Calculated properties

O_i in a-In-Ga-O (In:Ga = 1:5), at the position where it settles into a peroxide moiety at charge 0, one O bridging Ga atoms at 2.00 and 2.09 Å, the other bridging Ga atoms at 1.87 and 1.99 Å
functional: DD-PBE0
remark: a learned potential made the glass; not checked against measurements, and a related check on crystals missed; a single hole may be bound too weakly; one site in one model; includes a lasting rearrangement of the glass
(0/1-) charge transition level below the CBM: 1.24 eV
(0/1-) charge transition level above the VBM: 3.15 eV

ferroelectric lithium niobate, substitutional Si impurity at the O site
functional: DD-RSH-CAM
(1-/2-) charge transition level below the CBM: 0.33 eV

missing oxygen atom in amorphous In-Ga oxide with an In-to-Ga atomic ratio of 1:1, averaged over sites
functional: HISS
remark: a learned potential made the glass; not checked against measurements; some of its traps are shallow in r2SCAN, and may ionise in a larger cell
(2+/0) charge transition level below the CBM: -0.02 eV

substitutional N at the O site in a-InGaZnO with In:Ga:Zn = 1:2:1, 3-fold O site, pre-defect distances 1.82/1.87 Å to Ga and 2.08 Å to In
functional: DD-PBE0
remark: a learned potential made the glass; not checked against measurements, and a related check on crystals missed; a single hole may be bound too weakly; one site in one model; includes a lasting rearrangement of the glass
(1+/0) charge transition level below the CBM: 1.78 eV
(1+/0) charge transition level above the VBM: 2.03 eV

GeSi₃ (P4̄m2), substitutional Zn impurity at the Ge site, ordered phase of the alloy
functional: DD-RSH-CAM
remark: may be too deep; a charge may not be stable; this method missed its lab check
(1-/2-) charge transition level below the CBM: 0.22 eV

O-vacancy defect in a-InGaZnO₄ cooled at 3 K ps⁻¹, averaged over sites
functional: HISS
remark: a learned potential made the glass; not checked against measurements; leaves out sites that trap nothing, so probably too deep for the whole film; some of its traps are shallow in r2SCAN, and may ionise in a larger cell
(2+/0) charge transition level below the CBM: 0.11 eV
CTL (+2/0) depth from the CBM, including any downhill hop at each charge: 0.03 eV

Cl-for-O substitution in amorphous In-Zn oxide with 2 In to every 1 Zn, replacing O at a site with unrelaxed neighbours Zn at 1.87 Å, In at 2.04 Å, Zn at 2.05 Å
functional: DD-PBE0
remark: a learned potential made the glass; not checked against measurements; one site in one model; one of its charges may have a lower form; includes a lasting rearrangement of the glass
(1+/1-) charge transition level below the CBM: -0.69 eV